First-principles data

| compound | space group | case | theory | remark | result |
|---|---|---|---|---|---|
| β-Si3N4(0001) with 6.0 NH2/nm² and 6.0 NH/nm² | - | band of the symmetric N-H stretch of weakly hydrogen-bonded NH2 bonded to Hf and Si (one mode per cell) at the reacting site after the step N-H* + HfBr4 → N-HfBr3* + HBr, 1.5 nm² per periodic cell | r2SCAN+rVV10 | such values missed their lab check in r2SCAN+rVV10; the product may have lower forms | harmonic wavenumber 3427 cm-1; harmonic wavenumber with D in place of H 2479 cm-1 |
| amorphous InGaZnO4 surface carrying 6.9 × 10¹⁴ OH/cm² | - | band of the antisymmetric Hf-Cl stretch of Cl bonded to Hf (one mode per cell) at the reacting site after the step O-H* + O-HfCl3* → (O)2HfCl2* + HCl (earlier: HfCl4 binds at O-H and loses Cl as HCl), 1.2 nm² per periodic cell | r2SCAN+rVV10 | such values missed their lab check in r2SCAN+rVV10; one small patch, and a learned potential made the glass; the product may have lower forms | harmonic wavenumber 376 cm-1; harmonic wavenumber with D in place of H 376 cm-1 |
| cubic BAs | F-43m | Si on B's site next to interstitial H, charge 0, C3v symmetry, local vibrational mode: the 3rd highest of 4, mostly of atoms other than the defect's H, 2-fold degenerate, in a phonon gap | RPBE at r2SCAN's lattice | its lab check passed, but had no case like this | harmonic wavenumber (64-site cell, one k-point) 509 cm-1 |
| hydroxylated α-cristobalite SiO2(101) (single silanols, 4.9 OH/nm²) | - | band of the O-H stretch of weakly hydrogen-bonded OH bonded to Si (the higher in wavenumber of 2 such; 2 modes per cell) at the reacting site before the step O-SiMe3* + ZrCl4 → O-ZrCl3* + SiMe3Cl (earlier: SiMe3(NMe2) binds at O-H and loses NMe2 as HNMe2), 1.6 nm² per periodic cell | DFT (PBEsol) | such values missed their lab check in r2SCAN+rVV10 | harmonic wavenumber (intensity-weighted mean) 3574 cm-1 |
| otherwise H-covered Si(110) | - | band of the bend of GeH bonded to Ge and two Si (2 modes per cell) at the reacting site after the step SiH3CH3(g) → SiH2CH3* + H* (at two bonded surface atoms (bare Ge and bare Ge)), 1.3 nm² cell | rev-vdW-DF2 | the product may have lower forms | harmonic wavenumber (intensity-weighted mean) 557 cm-1 |
| clean germanium (100) surface with p(2×2) dimer buckling | - | band of the rock of CH3 bonded to N (the highest in wavenumber of 4 such; one mode per cell) at the reacting site after the step SiMe3(NMe2) → SiMe3* + NMe2*, 1.3 nm² per periodic cell | rev-vdW-DF2 | the product may have lower forms | harmonic wavenumber 1211 cm-1 |
| bare Al(111) | - | band of the twist of CH2 bonded to C and Ru (mixed with the rock of CH2 bonded to C and Ru; the higher in wavenumber of 2 such; one mode per cell) at the reacting site after the step Ru(dmbd)(CO)3 → Ru(dmbd)(CO)2* + CO* (dmbd = 2,3-dimethylbutadiene), 1.1 nm² cell | r2SCAN+rVV10 | such values missed their lab check in r2SCAN+rVV10; the product may have lower forms | harmonic wavenumber 841 cm-1; harmonic wavenumber with D in place of H 612 cm-1 |
| wurtzite ZnO | P63mc | P on O's site, charge 0, Cs symmetry, local vibrational mode: the highest of 3, in a phonon gap | DFT (r2SCAN) | its lab check passed, but had no case like this; may depend on the cell's size and k-points | harmonic wavenumber 346 cm-1 |
| gallium nitride | - | Si_Ga–Va_Ga complex, charge -1, C1 symmetry, further mode above the host's phonon bands: the highest of 2 calculated, largest on an N with 3 Ga as neighbours | DFT (r2SCAN) | the defect has a further local mode, which wasn't calculated | harmonic wavenumber 782 cm-1 |
| Mo(110) (clean) | - | band of the bend of CH bonded to two C and two Mo (mixed with the C-C stretch of CH bonded to two C and two Mo; the 5th highest in wavenumber of 7 such; 2 modes per cell) at the reacting site after the step RuCp2 → Ru(C5H5)* + C5H5*, 1.1 nm² per periodic cell | DFT (PBEsol) | such values missed their lab check in r2SCAN+rVV10; the product may have lower forms | harmonic wavenumber (intensity-weighted mean) 898 cm-1 |
| α-quartz germanium dioxide | - | Al_Ge–Si_Ge complex, charge -1, C1 symmetry, local vibrational mode: the 5th highest of 11, in a phonon gap | DFT (r2SCAN) | its lab check passed, but had no case like this | harmonic wavenumber 672 cm-1; harmonic wavenumber (³⁰Si in place of ²⁸Si at the defect's Si) 664 cm-1; harmonic wavenumber (¹⁸O in place of ¹⁶O at an O 1.64 Å from the defect's Si) 663 cm-1 |
| 2H-molybdenum disulfide | P63/mmc | C_S–C_S complex, 2H polytype, at the measured lattice, charge -2, D3h symmetry, local vibrational mode: the 4th highest of 4, mostly of atoms other than the defect's C and C, in a phonon gap | DFT (r2SCAN) | its lab check passed, but had no case like this | harmonic wavenumber 249 cm-1; harmonic wavenumber (¹³C in place of ¹²C at both of the defect's C) 249 cm-1 |